Computed values

According to HSE06 on r2SCAN+rVV10 geometries, a free-standing θ-Al$_{2}$O$_{3}$(100) slab (C2/m) with 4 cation layers (11.8 x 2.9 x 5.6 Å reference cell for hkl, uncovered surfaces) (remark: not checked against measurements) has a surface energy σ (mean of both faces) of 0.67 J/m², an energy relative to the bulk α (corundum, R-3c) phase of 215.5 meV per cation, an energy of the crystal that it was cut from relative to the bulk α (corundum, R-3c) phase of 44.9 meV per cation and a magnitude of the vacuum-level step across the film of 0.00 eV.
At the r2SCAN on HSE06 geometries level, a vacancy of O next to a vacancy of Sr in tetragonal SrTiO3 in I4/mcm (charge +1, spin 1/2, on the O site with 4 Sr and 2 Ti at a mean 2.49 Å, about C1 symmetry, nucleus: Ti with 6 O at 1.80 to 2.30 Å, 2.3 Å from the atom with the most spin) (remark: this charge is never the stable one; some of the distortion may be the host's own; in a test radical the isotropic part was over 25% off the all-electron value) shows an isotropic HFCC of titanium-47 of 1.34 MHz and a ⁴⁷Ti anisotropic hyperfine coupling b (A∥ = a + 2b) of -0.31 MHz.
According to r2SCAN with HSE06 band edges, B$_{\mathrm{O}}$ in monoclinic HfO$_{2}$ in P2$_{1}$/c (4e site, 3×Hf + 1×O coordination, d$_{avg}$ = 2.19 Å, optimal growth limit for incorporation, with μ_B − μ_B(elemental) = -1.57 eV and μ_O − μ_O(elemental) = -5.67 eV) (remark: not checked against measurements) has an energy of formation for net charge +4 with the electron chemical potential at the VBM of -9.05 eV, an energy of formation for net charge +3 with the electron chemical potential at the VBM of -6.31 eV, an energy of formation for net charge +2 with the electron chemical potential at the VBM of -2.77 eV, an energy of formation for net charge +1 with the electron chemical potential at the VBM of 0.76 eV, an energy of formation for net charge 0 with the electron chemical potential at the VBM of 5.06 eV and an energy of formation for net charge -1 with the electron chemical potential at the VBM of 9.56 eV.
According to HSE06-D3//r2SCAN+rVV10, SiMe3Cl adsorbed on Ge(100)-(2×1), with one H on each dimer atom (coverage 0.78 × 10¹⁴ cm⁻², molecular state) (remark: not checked against measurements) has a binding energy to the surface (negative if bound) of -0.47 eV.
According to rev-vdW-DF2, a parallel bilayer of MoS2 sliding from AbA BcB to AbA CaC stacking (under a vertical pressure of 8 GPa, sites lettered from the bottom, anions in capitals) (remark: not checked against measurements; sensitive to the choice of valence shells) has a sliding energy barrier of 60.77 meV per unit cell, an activation energy per unit area for layer sliding of 7.014 meV/Å^2 and a maximum lateral force per unit area during interlayer sliding of 1918 MPa.
At the transition-state theory on r2SCAN+rVV10 level, the reaction [C4H9S]* + MoO2Cl2 → Cl* + [C4H9S]MoO2Cl at a full inhibitor layer of butanethiol (bound by BuSH + OH* → C4H9S* + H2O; 5.2 per nm²) on a-InGaZnO$_{4}$ with an OH site density of 6.9 sites/nm² (supercell area 1.16 nm², p$_{gas}$ = 10 Pa) (remark: not checked against measurements; one patch of a glass that a learned potential made; the slab has a lower form; with estimated vibrations) shows an Arrhenius activation energy for desorption of the gaseous product at 400 °C of 0.73 eV, a lg(A/s⁻¹), desorption of the gaseous product, T = 400 °C of 18.6 and a common logarithm of k$_{des}$ in s⁻¹ for the volatile product at 400 °C of 13.1.
At the rev-vdW-DF2 level, Pd_6 on 2D hexagonal BN (monolayer) (most stable structure located, not reacted with the substrate) (remark: the same calculation in r2SCAN+rVV10 missed its lab check; the program warned about an electronic state) shows an average adatom–adatom binding energy per atom of the cluster, isolated-adatom reference (positive = attractive) of 1.11 eV, a ΔE for detaching one adatom to infinite separation on the surface of 1.54 eV, an energy per atom above the bulk-metal reference of 1.78 eV, a per-atom atomization energy of the supported cluster, to free atoms and the bare surface of 2.24 eV, an E_4 + E_2 − E$_{N}$ (adsorbed clusters, N the total number of atoms) of 2.42 eV and an E_3 + E_3 − E$_{N}$ (adsorbed clusters, N the total number of atoms) of 3.28 eV.
At the r2SCAN+rVV10//rev-vdW-DF2 level, the Langmuir–Hinshelwood step cyclo[CCCH$_{2}$CHCCHCHCH$_{2}$](a) + O(a) → cyclo[CCCH$_{2}$CHCCCHCH$_{2}$](a) + OH(a) over Rh(211) (remark: the same calculation in rev-vdW-DF2 missed its lab check; the slab's lower magnetic state isn't used) shows a barrier height from the separately adsorbed reactants of 1.26 eV.
At the r2SCAN with HSE06 band edges level, Fe$_{\mathrm{Al}}$ in zinc-blende AlP (under the most favourable growth conditions for the dopant, Δμ_Fe = -0.08 eV and Δμ_Al = -0.68 eV relative to the elemental phases) (remark: not checked against measurements) shows an energy of formation for net charge 0 with the electron chemical potential at the VBM of 1.50 eV, an energy of formation for net charge -1 with the electron chemical potential at the VBM of 3.04 eV, an energy of formation for net charge -2 with the electron chemical potential at the VBM of 5.79 eV and a formation energy with the Fermi level at midgap of 1.50 eV.
At the RPBE level, 6-atom Cu cluster on clean W$_{2}$N(001) in the tetragonal β-Mo$_{2}$N structure type (adsorption only, no surface reaction) (remark: the same calculation in r2SCAN+rVV10 missed its lab check; the surface is metastable, as it has a lower form; the flat form isn't level) shows an energy of the heaped or upright form less the flat-lying form of 2.22 eV.
According to scalar-relativistic LDA, a two-atom system of uncharged Se and Mo in free space (lowest electronic state found, relative to the separated-atom limit) (remark: not checked against measurements) has an interaction energy ΔE$_{int}$ at 0.7 Å of 664.9 eV, an interaction energy ΔE$_{int}$ at 0.8 Å of 408.3 eV, an interaction energy ΔE$_{int}$ at 0.9 Å of 259.3 eV, an interaction energy ΔE$_{int}$ at 1 Å of 166.1 eV, an interaction energy ΔE$_{int}$ at 1.1 Å of 106.3 eV and an interaction energy ΔE$_{int}$ at 1.2 Å of 67.97 eV.
At the r2SCAN level, an O atom (neighbours Ga at 1.84 Å (which has 4 O), Ga at 1.86 Å (4 O), Zn at 2.00 Å (4 O); H at 2.29 Å; 2.3 Å from the defect) at interstitial H (charge 0; as H on metal; nearest metals Zn at 1.9 Å, Ga at 2.2 Å, Ga at 2.8 Å, Ga at 2.9 Å and Ga at 3.0 Å) in amorphous gallium-zinc oxide (5:1 Ga:Zn) (remark: a learned potential made the glass; this form is never the stable one in HSE06) shows a ¹⁷O a$_{iso}$ of -54.9 MHz, a ¹⁷O hyperfine coupling A$_{xx}$ (smallest-magnitude principal value) of -39.9 MHz, a principal value of A(¹⁷O) with the second-largest magnitude of -40.1 MHz and a ¹⁷O hyperfine principal value (largest in magnitude) of -84.8 MHz.
According to HSE06 on r2SCAN geometries, the 12 Zn atoms in amorphous indium-zinc oxide (5:1 In:Zn) (defect-free, melt-quenched sample 2) (remark: such values missed their lab check; a learned potential made the glass) has an overall mean magnitude of the ⁶⁷Zn NMR quadrupolar coupling C_Q of 19.7 MHz, a site-averaged magnitude of the ⁶⁷Zn NMR quadrupolar coupling C_Q (8 sites with 4 O in the first coordination shell) of 20.4 MHz and a site-averaged magnitude of the ⁶⁷Zn NMR quadrupolar coupling C_Q (4 sites with 5 O in the first coordination shell) of 18.4 MHz.
At the LAK on r2SCAN geometries level, an O atom (bonded to 1 In and 2 Zn; to 1 In and 3 Zn without the defect; 2.95 Å from the defect) at an O vacancy (charge 0; the missing O was bonded to 3 In and 1 Zn; nearest metals In at 1.9 Å, In at 2.2 Å, Zn at 2.3 Å, In at 2.3 Å and Zn at 3.2 Å) in amorphous In-Ga-Zn oxide (In:Ga:Zn = 4:2:3) (remark: such values missed their lab check; a learned potential made the glass; it may ionize in a larger cell) shows a ¹⁷O QCC (C_Q) of 3.93 MHz.
At the RPBE//r2SCAN+rVV10 level, a neutral P atom on Ge's site in (110) face of germanium capped with hydrogen atoms (slab model with a 1.36 nm² lateral cell) (remark: r2SCAN+rVV10 missed its lab check) shows an E(top layer) − E(layer 6) of 0.09 eV, a ΔE$_{seg}$ from layer 6 to layer 2, negative when the atom prefers layer 2 of 0.13 eV, a segregation energy from the sixth atomic layer to the third atomic layer, negative if favourable of 0.04 eV, a segregation energy from layer 6 to layer 4, negative if favorable of 0.00 eV and a segregation energy from the sixth atomic layer to the top atomic layer, with that site's H gone to the gas as ½ H2 (negative if favourable) of -1.13 eV.
According to LAK on r2SCAN geometries, an H atom (of a hydroxyl; nearest O at 0.970 and 2.98 Å; its O has In at 2.20 Å (which has 6 O), In at 2.24 Å (6 O)) at interstitial H (charge -1; as a hydroxyl; nearest metals In at 2.6 Å, In at 2.6 Å, In at 3.2 Å, Ga at 3.3 Å and Zn at 3.7 Å) in a-InGaZnO (In:Ga:Zn = 3:1:1) (remark: such values missed their lab check, which had only other elements; a learned potential made the glass; metals trap two of the electrons, and in HSE06 such forms are almost never as stable as charge +1) has an electric quadrupole coupling constant C_Q of the ²H nucleus of 0.296 MHz and an asymmetry parameter of the nuclear quadrupole interaction of 0.07.
According to r2SCAN+rVV10, a free-standing (001) film of 6 cation layers cut from tetragonal (P42/nmc) ZrO2 (indexed on a 3.6 × 3.6 × 5.2 Å cell, with 2 × (O replaced by 2 F) on each face per 26 Å² cell) (remark: not checked against measurements; it may have no barrier to the lower form; only metastable) has an average bond length of 2-fold coordinated F at the surface with the lower vacuum level of 2.11 Å, a ⟨q$_{Bader}$⟩ of F bound to 2 cations at the lower-E$_{vac}$ surface of -0.75 e, an average bond length of 2-fold coordinated O at the surface with the lower vacuum level of 1.94 Å and a ⟨q$_{Bader}$⟩ of O bound to 2 cations at the lower-E$_{vac}$ surface of -1.15 e.
According to r2SCAN, an O atom (bonded to 1 In and 2 Ga at 1.84 to 2.22 Å) in amorphous In-Ga oxide (In:Ga = 3:1) (defect-free, quenched sample 4) (remark: such values missed their lab check; a learned potential made the glass) has a ¹⁷O QCC (C_Q) of 5.42 MHz and an asymmetry parameter of the nuclear quadrupole interaction of 0.68.
At the ωB97X-D3(BJ) level, gaseous PdOBr (name: bromooxopalladium) shows a distance between Pd and O of 1.756 Å, a distance between Pd and Br of 2.367 Å and a bromine–palladium–oxygen angle of 180 degrees.
According to LDA, Al-doped tetragonal (P42/nmc) HfO$_{2}$ with Al on 18.8% of cation sites and compensating vacancies on 4.69% of O sites (no applied stress, one SQS realization with cell contents Hf$_{26}$Al$_{6}$O$_{61}$) (remark: not checked against measurements; the tetragonal cell is distorted, and is tetragonal only on average) has a shortest cell edge in the pseudocubic setting of 4.940 Å, a length of the middle pseudocubic axis of 4.998 Å and a longest edge of the pseudocubic cell of 5.080 Å.
According to transition-state theory on rev-vdW-DF2//r2SCAN+rVV10, the reaction MoCl5 → MoCl4* + Cl* at a full inhibitor layer of acetic acid (bound by AcOH + OH* → C2H3O2* + H2O; 5.7 per nm²), less one molecule per cell, on w-CoO(0001) with a bridging OH density of 5.7 × 10¹⁴ cm⁻² (Co native oxide model) (supercell area 1.40 nm², p$_{gas}$ = 10 Pa) (remark: not checked against measurements; from a constrained structure, not a true saddle; in the adsorbed product the ligand only bridges to the surface; its electronic state is in doubt; other bonds change too; the rate leaves out the wait in a deeper state, so may be far too fast; the top may be a constrained point on the way into the layer; this method nearly closes the oxide's gap; with estimated vibrations) has a log10 k$_{r}$ (reverse reaction, k$_{r}$ in s⁻¹) at 400 °C of -2.0.
According to r2SCAN+rVV10 with PBEsol's Born charges and ε∞, RP-structured Sr$_{4}$Ti$_{3}$O$_{10}$ ((001) film at -0.5% biaxial strain, space group Cmce, the ideal Ruddlesden-Popper cell's axes a ≤ b, single domain at 0 K and fixed strain) (remark: this method missed its lab check) has a smallest principal value of the zero-frequency dielectric tensor of 40.0, a middle principal value of the diagonalised static permittivity tensor of 157 and a largest eigenvalue of the static dielectric tensor of 161.
At the RPBE//rev-vdW-DF2 level, the reaction AlH2(acac)* → AlH(acac)* + H* on Al-terminated θ-CuAl2(001) (acac: acetylacetonate) (remark: this method puts whole depositions too far uphill; the surface itself rearranges) shows a reaction energy relative to isolated adsorbed species, without coadsorbate interactions of 0.03 eV.
At the ωB97X-D3(BJ) level, the gas-phase reaction Ru(dmbd)(CO)2 + Si(OH)(NH2)3 → RuH(OSi(NH2)3)(dmbd)(CO)2 (second reactant: a molecular model of a silanol on nitride; surface modeled: silicon nitride; dmbd: 2,3-dimethylbutadiene) (remark: the new group bends back onto the metal, which a surface may not allow; the path may end in a higher isomer of the product) shows a ΔS$_{rxn}$ at 298 K and 1 bar of -207.0 J/(mol K) and a zero-point energy correction to the reaction enthalpy of 4.8 kJ/mol.
According to rev-vdW-DF2, SiI2N(C(CH3)(NCH3))(CH3) adsorbed on Si-terminated IrSi(011) (axes b < a < c) (remark: some starts fell apart, so it may be short-lived) has a d$_{min}$(N–Si), adsorbate N to surface Si of 1.87 Å, a d$_{min}$(Si–Ir), adsorbate Si to surface Ir of 2.27 Å, a d$_{min}$(I–Si), adsorbate I to surface Si of 2.85 Å, a maximum C-N bond length within the adsorbate of 1.47 Å, a r(C–C) within the adsorbate of 1.50 Å and a r(N–Si) within the adsorbate of 1.83 Å.
According to scalar-relativistic r2SCAN, a two-atom system of uncharged Fe and Ba in free space (pair potential normalized to the Coulomb repulsion of the bare nuclei, lowest electronic state obtained) (remark: not checked against measurements) has an interatomic screening function at 1.3 Å separation of 0.00207, an interatomic screening function at 1.4 Å separation of 0.00135, an interatomic screening function at 1.5 Å separation of 0.000852, an interatomic screening function at 1.6 Å separation of 0.000519, an interatomic screening function at 1.8 Å separation of 0.000109 and an interatomic screening function at 2 Å separation of -4.48e-05.
According to a collision-limit estimate on ωB97M(2)//PBE0-D3(BJ), the gas-phase reaction Pt(PMe3)3 → Pt(PMe3)2 + PMe3 (remark: not checked against measurements) has a log10 of the upper limit to the high-pressure-limit rate constant (s⁻¹) at 200 °C of 6.5, a log10 of the upper limit to the high-pressure-limit rate constant (s⁻¹) at 300 °C of 8.5 and a log10 of the upper limit to the high-pressure-limit rate constant (s⁻¹) at 400 °C of 10.0.
According to HSE06 ΔSCF on r2SCAN+rVV10 geometries, a surface O atom (bonded to H and Si; level with the surface's top heavy atom; one of 4 alike) of Si(100)-(2×1) with one OH and one H coadsorbed on each dimer in a non-alternating arrangement along the row has a binding energy E$_{b}$ of the oxygen 1s level with respect to the vacuum level on a scale anchored to one measured peak of 536.57 eV.
According to r2SCAN+rVV10, the reaction Si-H + CH3OH → Si-OCH3 + H2 of one molecule with one Si-H bond in Si$_{44}$N$_{62}$H$_{26}$ model of a-SiN:H with 20% hydrogen content (one typical 1.47 Å bond, first coordination shell of the target Si: 1 × H at 1.47 Å and 3 × N at 1.69, 1.70, 1.71 Å, leaving H 1-fold coordinated by Si) (remark: the glass is a bond-switching model) has a ZPE(pre-reaction complex) − ZPE(free molecule) − ZPE(empty glass) of 0.04 eV, a zero-point energy correction to the transition-state energy relative to the free gas and the empty glass of -0.06 eV and a zero-point energy correction to the energy of reaction (from the gas-phase molecule and the empty glass, with the by-product released as free gas) of -0.16 eV.
At the r2SCAN ΔSCF on r2SCAN+rVV10 geometries level, a surface Co atom (bonded to 7 Si, and to Zr of the adsorbate; 0.6 Å below the adsorbate-free surface's top heavy atom; one of 3 alike) beside intact adsorbed Zr(NEtMe)4 on bare CoSi2(111), ending in a Si-Co-Si trilayer (coverage 0.91 per nm²) (remark: its lab check passed, but had no case like this) shows a Co 2p3/2 chemical shift referenced to the substrate's own Co 2p3/2 line of -0.16 eV, an initial-state component of the Co 2p3/2 binding energy shift with respect to the substrate line of -0.07 eV and a final-state component of the Co 2p3/2 CLS (referenced to the substrate line) of -0.09 eV.
According to transition-state theory on CCSD(T)//PBE0-D3(BJ), the gas-phase reaction ZnHCl → Zn + HCl (remark: not checked against measurements) has a log10[k∞(200 °C)/s⁻¹] of -16.9, a log10[k∞(300 °C)/s⁻¹] of -11.5 and a log10[k∞(400 °C)/s⁻¹] of -7.7.
At the RPBE level, a supported Co_3 cluster on Ru(0001) with a quarter-monolayer (2×2) adlayer of hcp-site O (most stable structure located, not reacted with the substrate) (remark: the same calculation in r2SCAN+rVV10 missed its lab check; rests on an intact structure that is metastable against reacting with the surface) shows a ΔE for detaching one adatom to infinite separation on the surface of 1.24 eV.